First-principles data

G0W0 from r²SCAN gives CdAlBS4 in I-4 a least direct gap by G0W0 from r2SCAN of 4.31 eV and an excess of the least direct gap over the band gap by G0W0 from r2SCAN of 0.19 eV.
r2SCAN predicts that a (111)-oriented surface of K3Ta4N8 in P-4 has a surface energy of 1.14 J/m2.